DFT results

added Hf atom in a-Ta4N, starting positions at the largest voids, after relaxation, mean over sites by r2SCAN meta-GGA (remark: this method missed its lab check; a learned potential made the glass; single hops understate the barrier to diffusion) → E_m of the easiest single hop 2.64 eV, E_sol at the TS of the minimum-barrier hop (vs. bulk Hf) 2.67 eV
added Sb atom in a-Ru46W28N26, starting positions at the largest voids, after relaxation, mean over sites by PBEsol on r²SCAN geometries (remark: the same calculation in r2SCAN missed its lab check; a learned potential made the glass; single hops understate the barrier to diffusion) → E_m of the easiest single hop 1.72 eV
added Si atom in a-Ru46W28N26, starting positions at the largest voids, after relaxation, mean over sites by r2SCAN meta-GGA (remark: this method missed its lab check; a learned potential made the glass; the glass settled further at some sites; single hops understate the barrier to diffusion) → E_m of the easiest single hop 1.29 eV, E_sol at the TS of the minimum-barrier hop (vs. bulk Si) 0.74 eV
added Ge atom in a-Zr41Si11N48, starting positions at the largest voids, after relaxation, mean over sites by PBEsol on r²SCAN geometries (remark: the same calculation in r2SCAN missed its lab check; a learned potential made the glass; single hops understate the barrier to diffusion) → E_m of the easiest single hop 1.13 eV
added Sb atom in a-Ta75Si25, starting positions at the largest voids, after relaxation, mean over sites by r2SCAN meta-GGA (remark: this method missed its lab check; a learned potential made the glass; other atoms move most in some hops; single hops understate the barrier to diffusion) → E_m of the easiest single hop 1.47 eV, E_sol at the TS of the minimum-barrier hop (vs. bulk Sb) 3.53 eV
an extra Ti atom in amorphous Ru50Ti50, relaxed from the largest voids, mean over sites by r2SCAN meta-GGA (remark: this method missed its lab check; a learned potential made the glass; single hops understate the barrier to diffusion) → E_m of the easiest single hop 1.46 eV
added Y atom in a-TaC, starting positions at the largest voids, after relaxation, mean over sites by RPBE on r²SCAN geometries (remark: the same calculation in r2SCAN missed its lab check; a learned potential made the glass; the glass settled further at some sites; other atoms move most in some hops; single hops understate the barrier to diffusion) → E_m of the easiest single hop 2.42 eV
added Sb atom in a-Cu50Ta50, starting positions at the largest voids, after relaxation, mean over sites by r2SCAN meta-GGA (remark: this method missed its lab check; a learned potential made the glass; single hops understate the barrier to diffusion) → E_m of the easiest single hop 1.13 eV
added Sn atom in a-Ti38B25N37, starting positions at the largest voids, after relaxation, mean over sites by PBEsol on r²SCAN geometries (remark: the same calculation in r2SCAN missed its lab check; a learned potential made the glass; other atoms move most in some hops; a lower path may be missing; single hops understate the barrier to diffusion) → E_m of the easiest single hop 2.12 eV, E_sol at the TS of the minimum-barrier hop (vs. bulk Sn) 3.45 eV
added Y atom in a-Ru37Ta37N26, starting positions at the largest voids, after relaxation, mean over sites by PBEsol on r²SCAN geometries (remark: the same calculation in r2SCAN missed its lab check; a learned potential made the glass; some hops end in hardly any well; single hops understate the barrier to diffusion) → E_m of the easiest single hop 2.72 eV, E_sol at the TS of the minimum-barrier hop (vs. bulk Y) 1.94 eV
an extra P atom in amorphous Cu50Zr50, relaxed from the largest voids, mean over sites by r2SCAN meta-GGA (remark: this method missed its lab check; a learned potential made the glass; some hops end in hardly any well; single hops understate the barrier to diffusion) → E_m of the easiest single hop 1.05 eV
an extra Nb atom in amorphous W2C, relaxed from the largest voids, mean over sites by PBEsol on r²SCAN geometries (remark: the same calculation in r2SCAN missed its lab check; a learned potential made the glass; some hops end in hardly any well; single hops understate the barrier to diffusion) → E_m of the easiest single hop 2.79 eV
added V atom in a-ZrB2, starting positions at the largest voids, after relaxation, mean over sites by PBEsol on r²SCAN geometries (remark: the same calculation in r2SCAN missed its lab check; a learned potential made the glass; other atoms move most in some hops; single hops understate the barrier to diffusion) → E_m of the easiest single hop 2.16 eV, E_sol at the TS of the minimum-barrier hop (vs. bulk V) 2.25 eV
added Ga atom in a-Ni50Ta50, starting positions at the largest voids, after relaxation, mean over sites by r2SCAN meta-GGA (remark: this method missed its lab check; a learned potential made the glass; some hops end in hardly any well; single hops understate the barrier to diffusion) → E_m of the easiest single hop 1.36 eV
added Pt atom in a-Ti47N33O20, starting positions at the largest voids, after relaxation, mean over sites by PBEsol on r²SCAN geometries (remark: the same calculation in r2SCAN missed its lab check; a learned potential made the glass; the glass settled further at some sites; a lower path may be missing; single hops understate the barrier to diffusion) → E_m of the easiest single hop 2.14 eV, E_sol at the TS of the minimum-barrier hop (vs. bulk Pt) 2.70 eV
added Zr atom in a-Ti47N33O20, starting positions at the largest voids, after relaxation, mean over sites by PBEsol on r²SCAN geometries (remark: the same calculation in r2SCAN missed its lab check; a learned potential made the glass; single hops understate the barrier to diffusion) → E_m of the easiest single hop 1.75 eV, E_sol at the TS of the minimum-barrier hop (vs. bulk Zr) 0.21 eV
added Hf atom in a-W2C, starting positions at the largest voids, after relaxation, mean over sites by PBEsol on r²SCAN geometries (remark: the same calculation in r2SCAN missed its lab check; a learned potential made the glass; the glass settled further at some sites; other atoms move most in some hops; single hops understate the barrier to diffusion) → E_m of the easiest single hop 3.52 eV
added Zn atom in a-TiB2, starting positions at the largest voids, after relaxation, mean over sites by r2SCAN meta-GGA (remark: this method missed its lab check; a learned potential made the glass; the glass settled further at some sites; single hops understate the barrier to diffusion) → E_m of the easiest single hop 1.86 eV
added Hf atom in a-Ta50N32O18, starting positions at the largest voids, after relaxation, mean over sites by r2SCAN meta-GGA (remark: this method missed its lab check; a learned potential made the glass; some hops don't start from their lowest state; single hops understate the barrier to diffusion) → E_m of the easiest single hop 1.11 eV, E_sol at the TS of the minimum-barrier hop (vs. bulk Hf) -0.14 eV
added V atom in a-Ru80P20, starting positions at the largest voids, after relaxation, mean over sites by RPBE on r²SCAN geometries (remark: the same calculation in r2SCAN missed its lab check; a learned potential made the glass; single hops understate the barrier to diffusion) → E_m of the easiest single hop 1.01 eV
added Zn atom in a-Ta4N, starting positions at the largest voids, after relaxation, mean over sites by r2SCAN meta-GGA (remark: this method missed its lab check; a learned potential made the glass; single hops understate the barrier to diffusion) → E_m of the easiest single hop 2.44 eV, E_sol at the TS of the minimum-barrier hop (vs. bulk Zn) 2.25 eV
added B atom in a-TaB2, starting positions at the largest voids, after relaxation, mean over sites by r2SCAN meta-GGA (remark: this method missed its lab check; a learned potential made the glass; single hops understate the barrier to diffusion) → E_m of the easiest single hop 0.99 eV, E_sol at the TS of the minimum-barrier hop (vs. bulk B) 1.45 eV
added La atom in a-Ti35Al15N50, starting positions at the largest voids, after relaxation, mean over sites by RPBE on r²SCAN geometries (remark: the same calculation in r2SCAN missed its lab check; a learned potential made the glass; single hops understate the barrier to diffusion) → E_m of the easiest single hop 1.97 eV
added Na atom in a-MoN, starting positions at the largest voids, after relaxation, mean over sites by PBEsol on r²SCAN geometries (remark: the same calculation in r2SCAN missed its lab check; a learned potential made the glass; some hops end in hardly any well; the glass settled further at some sites; single hops understate the barrier to diffusion) → E_m of the easiest single hop 1.12 eV, E_sol at the TS of the minimum-barrier hop (vs. bulk Na) 1.27 eV
added B atom in a-Pd80Si20, starting positions at the largest voids, after relaxation, mean over sites by PBEsol on r²SCAN geometries (remark: the same calculation in r2SCAN missed its lab check; a learned potential made the glass; single hops understate the barrier to diffusion) → E_m of the easiest single hop 0.62 eV
an extra Re atom in amorphous NbN, relaxed from the largest voids, mean over sites by r2SCAN meta-GGA (remark: this method missed its lab check; a learned potential made the glass; other atoms move most in some hops; the glass settled further at some sites; some hops end in hardly any well; single hops understate the barrier to diffusion) → E_m of the easiest single hop 1.97 eV, E_sol at the TS of the minimum-barrier hop (vs. bulk Re) 3.40 eV
added Li atom in a-Ru70Ta30, starting positions at the largest voids, after relaxation, mean over sites by PBEsol on r²SCAN geometries (remark: the same calculation in r2SCAN missed its lab check; a learned potential made the glass; single hops understate the barrier to diffusion) → E_m of the easiest single hop 1.21 eV
an extra Nb atom in amorphous Ir45Ta55, relaxed from the largest voids, mean over sites by RPBE on r²SCAN geometries (remark: the same calculation in r2SCAN missed its lab check; a learned potential made the glass; single hops understate the barrier to diffusion) → E_m of the easiest single hop 1.82 eV
added Nb atom in a-Ni60Nb40, starting positions at the largest voids, after relaxation, mean over sites by r2SCAN meta-GGA (remark: this method missed its lab check; a learned potential made the glass; single hops understate the barrier to diffusion) → E_m of the easiest single hop 1.43 eV
added Au atom in a-NbN, starting positions at the largest voids, after relaxation, mean over sites by r2SCAN meta-GGA (remark: this method missed its lab check; a learned potential made the glass; the glass settled further at some sites; single hops understate the barrier to diffusion) → E_m of the easiest single hop 2.27 eV, E_sol at the TS of the minimum-barrier hop (vs. bulk Au) 3.81 eV
added Zn atom in a-Ti38B25N37, starting positions at the largest voids, after relaxation, mean over sites by PBEsol on r²SCAN geometries (remark: the same calculation in r2SCAN missed its lab check; a learned potential made the glass; some hops end in hardly any well; single hops understate the barrier to diffusion) → E_m of the easiest single hop 0.96 eV, E_sol at the TS of the minimum-barrier hop (vs. bulk Zn) 1.95 eV